DFT results

## TiSi$_2$ in Fddd, He bound to the Si vacancy, He in 1-fold Ti coordination
r²SCAN results
nearest He–Ti separation: 1.91 Å
distance from He to the nearest ideal Si lattice site (vacant): 0.60 Å